{"compound": "NaBeH3", "space_group": "P21", "method": "r²SCAN", "density [g/cm³]": 1.12, "energy above competing phases [meV/atom]": 7, "cohesive energy [eV/atom]": 2.63}
{"compound": "Mn3Rh3Ir2", "space_group": "Cmmm, orthorhombic", "method": "r²SCAN", "density [g/cm³]": 13.02, "energy above competing phases [meV/atom]": 40, "cohesive energy [eV/atom]": 5.34, "states at Fermi level [per eV per atom]": 1.05}
{"compound": "MoRePt2", "space_group": "Pmm2", "method": "r²SCAN", "density [g/cm³]": 18.68, "energy above competing phases [meV/atom]": 114, "cohesive energy [eV/atom]": 6.36, "states at Fermi level [per eV per atom]": 0.64}
{"compound": "monoclinic double perovskite Sr2CrSbO6", "space_group": "C2/m, monoclinic", "method": "r²SCAN+U", "density [g/cm³]": 6.03, "energy above competing phases [meV/atom]": -35}
{"compound": "KCu2I3", "space_group": "Cmcm", "method": "r²SCAN+rVV10", "density [g/cm³]": 4.75, "energy above competing phases [meV/atom]": 28, "cohesive energy [eV/atom]": 2.92}
{"compound": "CsRbBr2", "space_group": "R-3m, rhombohedral", "method": "r²SCAN+rVV10", "density [g/cm³]": 3.61, "energy above competing phases [meV/atom]": 25, "cohesive energy [eV/atom]": 3.14}
{"compound": "Sc2Te", "space_group": "P4/nmm, tetragonal", "method": "GGA-PBE", "density [g/cm³]": 5.25, "energy above competing phases [meV/atom]": 40, "cohesive energy [eV/atom]": 4.33, "states at Fermi level [per eV per atom]": 0.83}
{"compound": "ZrCu4In", "space_group": "F-43m, cubic", "method": "GGA-PBE", "density [g/cm³]": 8.48, "energy above competing phases [meV/atom]": 24, "cohesive energy [eV/atom]": 3.90, "states at Fermi level [per eV per atom]": 0.62}
{"compound": "Lu4Hf4Ni2Al9", "space_group": "P-6m2, hexagonal", "method": "r²SCAN", "density [g/cm³]": 8.54, "energy above competing phases [meV/atom]": 33, "cohesive energy [eV/atom]": 4.95, "states at Fermi level [per eV per atom]": 0.70}
{"compound": "Sr2BiH", "space_group": "P4/nmm", "method": "r²SCAN", "density [g/cm³]": 5.66, "energy above competing phases [meV/atom]": -23, "cohesive energy [eV/atom]": 3.04}
{"compound": "KNp2O7", "space_group": "Cmcm", "method": "r²SCAN", "density [g/cm³]": 7.07, "energy above competing phases [meV/atom]": 139, "cohesive energy [eV/atom]": 5.58}
{"compound": "KLaSiS4", "space_group": "P21, monoclinic", "method": "r²SCAN+rVV10", "density [g/cm³]": 3.12, "energy above competing phases [meV/atom]": -41, "cohesive energy [eV/atom]": 4.89, "experiment": "KLaSiS4 (monoclinic): density 3.127 g/cm³ (single crystal, from X-ray cell)"}
{"compound": "NaGdTe2", "space_group": "R-3m, rhombohedral", "method": "r²SCAN", "density [g/cm³]": 5.60, "energy above competing phases [meV/atom]": -102, "cohesive energy [eV/atom]": 3.97}
{"compound": "PbBi2O4", "space_group": "P-1, triclinic", "method": "r²SCAN+rVV10", "density [g/cm³]": 8.66, "cohesive energy [eV/atom]": 4.07}
{"compound": "copper(II) phosphate", "space_group": "P-1, triclinic", "method": "r²SCAN", "density [g/cm³]": 4.44, "energy above competing phases [meV/atom]": -13, "cohesive energy [eV/atom]": 4.84}
{"compound": "Sm2SbN", "space_group": "P4/nmm, tetragonal", "method": "r²SCAN", "density [g/cm³]": 7.42, "energy above competing phases [meV/atom]": 35, "states at Fermi level [per eV per atom]": 0.10}
{"compound": "Lu7Pt10", "space_group": "Cmce", "system": "no spin", "method": "r²SCAN", "density [g/cm³]": 16.17, "cohesive energy [eV/atom]": 6.41, "states at Fermi level [per eV per atom]": 0.451}
{"compound": "RbPdF3", "space_group": "R-3m", "method": "HSE", "density [g/cm³]": 4.69, "experiment": "RbPdF3 (cubic perovskite, Pm-3m): density 5.16 g/cm³ (single crystal, pycnometry)"}
{"compound": "I-copper tungsten sulfide", "space_group": "I-42m, tetragonal", "method": "r²SCAN", "density [g/cm³]": 4.68, "energy above competing phases [meV/atom]": 7, "cohesive energy [eV/atom]": 4.49}
{"compound": "SrHgO2", "space_group": "Pnnm, orthorhombic", "method": "r²SCAN", "density [g/cm³]": 7.48, "cohesive energy [eV/atom]": 3.76}
{"compound": "KReO3", "space_group": "Pm-3m", "method": "GGA-PBE", "density [g/cm³]": 7.52, "cohesive energy [eV/atom]": 5.32, "states at Fermi level [per eV per atom]": 0.33}
{"compound": "C15 HfNi2", "space_group": "Fd-3m, cubic", "method": "r²SCAN", "density [g/cm³]": 12.15, "energy above competing phases [meV/atom]": 41, "cohesive energy [eV/atom]": 5.68, "states at Fermi level [per eV per atom]": 0.57}
{"compound": "MnB3", "space_group": "P-6m2", "method": "r²SCAN", "density [g/cm³]": 4.95, "energy above competing phases [meV/atom]": 104, "cohesive energy [eV/atom]": 5.62, "states at Fermi level [per eV per atom]": 0.15}
{"compound": "CsIrSe2", "space_group": "P-3m1, trigonal", "method": "r²SCAN", "density [g/cm³]": 7.76, "energy above competing phases [meV/atom]": 27, "cohesive energy [eV/atom]": 3.93}
{"compound": "lithium metagermanate", "space_group": "C2/m, monoclinic", "method": "r²SCAN", "density [g/cm³]": 4.45, "cohesive energy [eV/atom]": 4.73, "experiment": "Li2GeO3 (Cmc21): density 3.5 g/cm³ (single crystal, 293 K, ultrasonic velocity)"}
{"compound": "LiAuSe4", "space_group": "P21/m, monoclinic", "method": "r²SCAN+rVV10", "density [g/cm³]": 6.21, "energy above competing phases [meV/atom]": -3, "cohesive energy [eV/atom]": 3.09}
{"compound": "BaSn", "space_group": "Cmcm", "method": "r²SCAN", "density [g/cm³]": 5.32, "energy above competing phases [meV/atom]": -60, "cohesive energy [eV/atom]": 3.50, "states at Fermi level [per eV per atom]": 0.25}
{"compound": "Cs2AgYI6", "space_group": "Fm-3m", "method": "r²SCAN", "density [g/cm³]": 4.60, "energy above competing phases [meV/atom]": 18, "cohesive energy [eV/atom]": 3.04}
{"compound": "Sr2BC2N2(CN)", "space_group": "C2, monoclinic", "method": "r²SCAN", "density [g/cm³]": 3.15, "cohesive energy [eV/atom]": 5.64}
{"compound": "VP2O7", "space_group": "Ama2, orthorhombic", "method": "GGA-PBE", "density [g/cm³]": 3.58, "energy above competing phases [meV/atom]": 253, "cohesive energy [eV/atom]": 5.37}
{"compound": "V2CoB2H", "space_group": "P4/mbm", "method": "r²SCAN", "density [g/cm³]": 6.37, "energy above competing phases [meV/atom]": 56, "cohesive energy [eV/atom]": 5.35, "states at Fermi level [per eV per atom]": 0.35}
{"compound": "Li2Os2B", "space_group": "P63/mmc, hexagonal", "method": "r²SCAN", "density [g/cm³]": 10.18, "cohesive energy [eV/atom]": 4.98, "states at Fermi level [per eV per atom]": 0.64}